When a hydrogen interstitial neighboring a substitutional carbon impurity in germanium-I (at the measured lattice, charge 0, spin 1/2, about C3v symmetry, nucleus: Ge with 1 H at 2.17 Å and 3 Ge at 2.41 to 2.42 Å, with the most spin) is calculated with HSE (remark: the isotropic part lacks core polarization), the ⁷³Ge principal hyperfine coupling constant of smallest magnitude is -41.1 MHz, the germanium-73 hyperfine tensor eigenvalue with the middle absolute value is -41.1 MHz and the principal component of A(⁷³Ge) with the largest absolute value is -124 MHz.
When nitrogen incorporated on the oxygen sublattice neighboring nitrogen incorporated on the oxygen sublattice in tetragonal germanium(IV) oxide (charge +1, spin 1/2, about C1 symmetry, nucleus: Ge with 4 O at 1.78 to 1.91 Å and 2 N at 1.92 Å, 1.92 Å from the atom with the most spin) is calculated with HSE (remark: this charge is never the stable one; the isotropic part lacks core polarization), the ⁷³Ge principal hyperfine coupling constant of smallest magnitude is 14.3 MHz, the germanium-73 hyperfine tensor eigenvalue with the middle absolute value is 16.2 MHz and the principal component of A(⁷³Ge) with the largest absolute value is 16.4 MHz.
We ran HSE on a manganese interstitial in zincblende SiGe (an ordered alloy, charge +1, spin 2, about C3v symmetry, nucleus: Ge with 4 Si at 2.40 to 2.46 Å and 1 Mn at 2.81 Å, 2.81 Å from the atom with the most spin, mean of 3 alike) (remark: the isotropic part lacks core polarization) and found that its ⁷³Ge principal hyperfine coupling constant of smallest magnitude is -1.83 MHz, its germanium-73 hyperfine tensor eigenvalue with the middle absolute value is -2.12 MHz and its principal component of A(⁷³Ge) with the largest absolute value is -3.93 MHz.